DFT results

[r2SCAN with independent particles and HSE06's gap] KCuHfS3 (space group Cmcm), gap: HSE06, wavelength: 589, thickness: 500: difference in optical absorption threshold between polarizations = 0.81 eV, abs. coeff. (589 nm) = 1.89 per μm, theoretical maximum solar cell efficiency for a film 500 nm thick = 24.6 %, IPA optical dielectric constant = 6.45
[r2SCAN with independent particles and HSE06's gap] InAsSe (space group Pnma), gap: HSE06, wavelength: 589, thickness: 500: difference in optical absorption threshold between polarizations = 0.48 eV, abs. coeff. (589 nm) = 5.72 per μm, theoretical maximum solar cell efficiency for a film 500 nm thick = 30.1 %, IPA optical dielectric constant = 8.74
[r2SCAN+rVV10 with independent particles and HSE06's gap] SrICl (space group Pnma), gap: HSE06, wavelength: 589, thickness: 500: difference in optical absorption threshold between polarizations = 0.20 eV, abs. coeff. (589 nm) = 0.00 per μm, theoretical maximum solar cell efficiency for a film 500 nm thick = 0.0 %, IPA optical dielectric constant = 3.39, Abbe number Vd = 29.9
[r2SCAN with independent particles and HSE06's gap] Al4SiC4 (space group Pnma), gap: HSE06, wavelength: 589, thickness: 500: difference in optical absorption threshold between polarizations = 0.24 eV, abs. coeff. (589 nm) = 0.00 per μm, theoretical maximum solar cell efficiency for a film 500 nm thick = 3.0 %, IPA optical dielectric constant = 6.75
[r2SCAN with independent particles and HSE06's gap] BaGa2GeSe6 (space group P1), gap: HSE06, wavelength: 589, thickness: 500: difference in optical absorption threshold between polarizations = 0.20 eV, abs. coeff. (589 nm) = 0.00 per μm, theoretical maximum solar cell efficiency for a film 500 nm thick = 5.1 %, IPA optical dielectric constant = 6.39, Abbe number Vd = 8.9